DFT results

Sn4Se5 in I4/m by MACE-MPA-0 (machine-learned potential) → mean atomic volume 27.9 Å³ per atom